crystal; symmetry; functional; small-sphere absorption in water over the 400–700 nm range [μm²/μm³]; small-sphere absorption in water over the 700–1350 nm range [μm²/μm³]
Mg2PdPt; Fm-3m; DFT-r2SCAN; 26; 3.6
La8MgAg2; C2/m; DFT-r2SCAN; 19; 3.8
Gd2Ir2Cu; Immm; DFT-r2SCAN; 13; 6.3
YAu4Zn2; I4/mmm; DFT-r2SCAN; 18; 5.2